First-principles data

ZrFe4SiGe (Cmmm); rVV10 (remark: doubtful: it includes the strain energy of another functional's geometry); mixing enthalpy with respect to P42/mnm ZrFe4Si2 and P42/mnm ZrFe4Ge2 2.845 meV/atom